Calculated properties

Task: estimate the HSE06 on r2SCAN geometries result for an O atom (neighbours Zn at 1.96 Å (which has 3 O), Zn at 1.99 Å (4 O), Zn at 2.00 Å (4 O), Zn at 2.01 Å (4 O); 2.19 Å from the defect) at an O vacancy holding one H (charge 0; as H on metal; the missing O was bonded to 4 Zn; nearest metals Zn at 1.8 Å, Zn at 1.9 Å, Zn at 2.1 Å, Zn at 2.4 Å and Zn at 3.6 Å) in a-GaZnO (Ga:Zn = 1:5) (remark: not checked against measurements; a learned potential made the glass; this form is never the stable one in HSE06).
Answer: isotropic ¹⁷O hyperfine coupling -79.0 MHz, principal ¹⁷O hyperfine value (smallest in size) -67.0 MHz, principal ¹⁷O hyperfine value (middle in size) -68.0 MHz and principal ¹⁷O hyperfine value (largest in size) -102 MHz

Task: estimate the HSE06 on r2SCAN geometries result for an O atom (neighbours Zn at 1.95 Å (which has 4 O), In at 2.08 Å (5 O), In at 2.08 Å (5 O); 3.44 Å from the defect) at an O vacancy with one H 3.2 Å away (charge 0; as H on metal; the missing O was bonded to 3 In and 1 Ga; the metals nearest to the vacant site are In at 1.9 Å, Zn at 2.1 Å, In at 2.3 Å, Ga at 3.0 Å and Ga at 3.5 Å) in underdense amorphous InGaZnO4 of density 5.53 g/cm³ (remark: not checked against measurements; a learned potential made the glass; this form is never the stable one in HSE06).
Answer: isotropic ¹⁷O hyperfine coupling -53.5 MHz, principal ¹⁷O hyperfine value (smallest in size) -42.8 MHz, principal ¹⁷O hyperfine value (middle in size) -43.2 MHz and principal ¹⁷O hyperfine value (largest in size) -74.5 MHz